cubic Mg2CoPd in Fm-3m was studied in DFT (r2SCAN), where its computed VBM–CBM gap equals 0.00 eV.

Within PBEsol+DMFT at 600 K with no U on the anions and a fixed double counting, orthorhombic LiSr4CuNi2N4 in Cmmm (double counting: fixed, bands: pbesol, kelvin: 600) is found to have a magnetic-ion contribution to the states at the poorer edge of the DMFT gap (0 if there is no gap or a wide band sets it) of 0.00 %.

Within r²SCAN+rVV10, monoclinic WSi2O7 in C2 is found to have a ρ of 4.62 g/cm³ and a signed distance to the hull of all other phases (positive above) of 15 meV atom⁻¹.

orthorhombic Ti2MoN4 in Pmma was studied in DFT (r2SCAN), where its magnetic moment per atom equals 0.00 Bohr magnetons per atom.

Within a test of r²SCAN+U+rVV10's magnetic order (no splitting calculated), tetragonal CuO in P42/mmc (remark: not an altermagnet) is found to have a HSE06-calculated average altermagnetic (AM) splitting of opposite-spin bands of 0.000 eV.

hexagonal NiMoN2 in P63/mmc was studied in DFT (r2SCAN), where its E_form equals -0.33 eV per atom.

trigonal CaGa2Te4 in P-3m1 was studied in DFT (r2SCAN), where its computed VBM–CBM gap equals 0.00 eV.

Within r²SCAN+rVV10, monoclinic SbBr in P21/m is found to have an E_form of -0.40 eV per atom.

Within spin-polarised G0W0 from r²SCAN (with r²SCAN+U's spin-orbit coupling added), distorted infinite-layer CaFeO2 (start: r²SCAN) is found to have a QP gap Eg (G0W0/r2SCAN, with spin-orbit interaction) of 2.17 eV, a CBM exchange splitting Δex (G₀W₀/r²SCAN + SOC) of 0.00 eV and an E(lowest empty d) − E_CBM (G₀W₀/r²SCAN + SOC) of 0.00 eV.

tetragonal Co5AlSi2 in P4/mmm was studied in DFT (r2SCAN), where its cell volume per atom equals 10.8 Å³ per atom.

tetragonal Sr2FeCo2NiP4 in P-4m2 was studied in DFT (r2SCAN), where its E_form equals -0.85 eV per atom.

monoclinic CuMgV2O6 in P21/c was studied in r²SCAN+U, where its E_form equals -2.29 eV per atom.

Within DFT (r2SCAN), hexagonal CaCuSb in P63/mmc is found to have an E_form of -0.79 eV per atom.

AlSi2C2N in Cmc21 was studied in hybrid DFT (HSE06), where its computed VBM–CBM gap equals 3.70 eV.

tetragonal Sc3InSe4 in P4/mmm was studied in r²SCAN+rVV10, where its cell volume per atom equals 25.5 Å³ per atom.

Within r²SCAN+rVV10, AgSc2O2(PO4) in P-1 is found to have a cell volume per atom of 11.8 Å³ per atom.